Simulation summary

AM05 gives Zr_Sn in ordered Sn₀.₂₅Ge₀.₇₅O₂ (#10) (1 in 4) (remark: doubtful: it includes the strain energy of another functional's geometry) a substitutional energy of -4.59 eV.

r2SCAN+rVV10 predicts that Sb_Mo (site 1 of 3) in ordered W₀.₂₅Mo₀.₇₅S₀.₂₅Se₁.₇₅ (#6) (1 in 12) has a substitutional energy of 4.68 eV.